Simulation summary

With r²SCAN+rVV10, we obtain for LaBi2SbS6 [P21/m] a density of 5.57 g/cm³ and a cohesive energy of 3.99 eV/atom. Calculations on tetragonal Y2BiO2 [No. 139] with r²SCAN+rVV10 yield a density of 6.98 g/cm³, an energy above competing phases of -71 meV/atom, a cohesive energy of 6.38 eV/atom and a states at Fermi level of 0.12 per eV per atom. Calculations on rhombohedral SrSnTe2 [No. 166] with DFT (r2SCAN) yield a density of 5.39 g/cm³ and a cohesive energy of 3.49 eV/atom. With DFT (r2SCAN), we obtain for orthorhombic Nb2MoCN2 [No. 38] a density of 8.32 g/cm³, an energy above competing phases of 32 meV/atom, a cohesive energy of 6.86 eV/atom and a states at Fermi level of 0.15 per eV per atom. Calculations on rhombohedral BaSrAs [No. 160] with vdW-DF-cx yield a density of 3.69 g/cm³, an energy above competing phases of 110 meV/atom and a states at Fermi level of 0.28 per eV per atom. With r²SCAN+rVV10, we obtain for cubic Ba4Bi3 [No. 220] a density of 6.57 g/cm³, an energy above competing phases of 22 meV/atom, a cohesive energy of 3.53 eV/atom and a states at Fermi level of 1.05 per eV per atom. Calculations on rhombohedral Li2Pb2TeSe2 [No. 166] with r²SCAN+rVV10 yield a density of 6.50 g/cm³, an energy above competing phases of 35 meV/atom and a cohesive energy of 3.37 eV/atom. Calculations on CaPr2Y2Pt2Bi [I-42m] with DFT (r2SCAN) yield a density of 8.23 g/cm³ and a states at Fermi level of 0.882 per eV per atom. Calculations on orthorhombic In4Se5 [No. 63] with r²SCAN+rVV10 yield a density of 5.39 g/cm³, an energy above competing phases of 54 meV/atom and a cohesive energy of 3.29 eV/atom. With DFT (PBEsol), we obtain for tetragonal KGeTe2 [No. 114] a density of 4.19 g/cm³ and an energy above competing phases of 53 meV/atom. With DFT (PBEsol), we obtain for CaY4Sb4Te [I4/mmm] a density of 5.78 g/cm³, an energy above competing phases of 22 meV/atom and a states at Fermi level of 0.13 per eV per atom. Calculations on Sb3Se2 [R-3m] with r²SCAN+rVV10 yield a density of 6.27 g/cm³, an energy above competing phases of 68 meV/atom, a cohesive energy of 2.88 eV/atom and a states at Fermi level of 0.58 per eV per atom. With r²SCAN+rVV10, we obtain for rhombohedral Ba3H2Si2O6 [No. 166] a density of 4.80 g/cm³, an energy above competing phases of 8 meV/atom and a cohesive energy of 5.63 eV/atom. Calculations on tetragonal TlIn3Se4 [No. 97] with r²SCAN+rVV10 yield a density of 6.50 g/cm³, an energy above competing phases of 50 meV/atom and a cohesive energy of 3.25 eV/atom. Calculations on langasite-type La3Ga5HfO14 with DFT (r2SCAN) yield a density of 6.30 g/cm³, an energy above competing phases of 2 meV/atom and a cohesive energy of 6.02 eV/atom. With DFT (r2SCAN), we obtain for MgC2O4 [P21/c] a density of 2.65 g/cm³, an energy above competing phases of 95 meV/atom and a cohesive energy of 5.80 eV/atom. Calculations on cubic ZrTi7N8 [No. 225] with DFT (r2SCAN) yield a density of 5.68 g/cm³, an energy above competing phases of 33 meV/atom, a cohesive energy of 6.71 eV/atom and a states at Fermi level of 0.43 per eV per atom. Calculations on Na8Th3ZrTe12 [C2] with DFT (r2SCAN) yield a density of 5.28 g/cm³, an energy above competing phases of 4 meV/atom and a cohesive energy of 3.79 eV/atom. Calculations on orthorhombic NaCuHfSe3 [No. 62] with DFT (r2SCAN) yield a density of 6.24 g/cm³, an energy above competing phases of -20 meV/atom and a cohesive energy of 4.38 eV/atom. Calculations on orthorhombic Ba4InAs3Te [No. 55] with r²SCAN+rVV10 yield a density of 5.17 g/cm³, an energy above competing phases of 37 meV/atom and a cohesive energy of 3.96 eV/atom. With DFT (r2SCAN), we obtain for orthorhombic diniobium pentoxide [No. 62] a density of 4.51 g/cm³ and a cohesive energy of 6.72 eV/atom. In experiments on Nb2O5 (phase not stated), the density is 4.47 g/cm³ (theoretical (fully dense)) and the cohesive energy is 6.79 eV per atom. Calculations on trigonal BeAl2SbAsTe [No. 156] with r²SCAN+rVV10 yield a density of 4.32 g/cm³, an energy above competing phases of 56 meV/atom and a cohesive energy of 3.67 eV/atom. With r²SCAN+rVV10, we obtain for pyrite-type platinum dinitride a density of 13.33 g/cm³, an energy above competing phases of 299 meV/atom and a cohesive energy of 4.97 eV/atom. With DFT (r2SCAN), we obtain for monoclinic Sc4TeS5 [No. 12] a density of 3.41 g/cm³, an energy above competing phases of 27 meV/atom and a cohesive energy of 5.36 eV/atom.